Task: estimate the r²SCAN+rVV10 result for a free-standing (-111) film of 6 cation layers cut from monoclinic (P21/c) ZrO2 (2×1 cell, bare, doped with 2 Y for Zr and 1 O vacancy per 89 Å² cell, dopants in the second cation layer) (remark: this method missed its lab check; includes a move of the O vacancy to the surface).
Answer: Y segregation energy relative to the slab centre (negative if favourable) -0.344 eV per Y

Q: What does one-shot HSE06 on r²SCAN+rVV10 orbitals and geometries give for an isolated slab with 6 metal-atom layers built from bulk antipolar Pbca Hf0.5Zr0.5O2 in the (001) orientation (Miller indices w.r.t. a = 10.0, b = 5.2, c = 5.1 Å, alternating Hf/Zr planes, clean, 1 V_O and 2 Y_Hf per 53 Å², subsurface dopants (cation layer 2)) (remark: the same calculation in r2SCAN+rVV10 missed its lab check; includes a lasting rearrangement of the host; includes a rearrangement of a face with the dopants in the middle)?
A: The Y segregation energy relative to the slab centre (negative if favourable) is -0.507 eV per Y.

Task: estimate the one-shot HSE06 on r²SCAN+rVV10 orbitals and geometries result for a Pca2_1 HfO2 (100) slab in vacuum (6 cation layers) (polarization along c, 1×2 supercell of 51 Å², unpassivated, 1 Y on Hf sites plus 1 H_i, dopants in the first subsurface cation layer) (remark: the same calculation in r2SCAN+rVV10 missed its lab check; includes a move of the H to the surface; the doped film is only metastable with the dopants in the middle).
Answer: Y segregation energy relative to the slab centre (negative if favourable) -1.062 eV per Y

Task: estimate the r²SCAN on r²SCAN+rVV10 geometries result for a free-standing slab model of the anatase (I41/amd) TiO2 (101) surface containing 6 cation layers (2×1 cell, bare, 2 Y_Ti + 1 V_O per 39 Å² cell, dopants in the second cation layer) (remark: the same calculation in r2SCAN+rVV10 missed its lab check).
Answer: Y segregation energy relative to the slab centre (negative if favourable) -0.201 eV per Y